First-principles data

compound; system; theory; remark; quadrupole coupling C_Q of ⁷¹Ga [MHz]
am-Ga2O3; "Ga atom (bonded to 5 O; to 4 O without the defect; 2.50 Å from the defect) at an O vacancy (charge +2; the missing O was bonded to 3 Ga; nearest metals Ga at 2.2 Å, Ga at 2.5 Å, Ga at 2.5 Å, Ga at 3.0 Å and Ga at 3.6 Å)"; HSE06 on r²SCAN geometries; "such values missed their lab check; a learned potential made the glass"; -26.1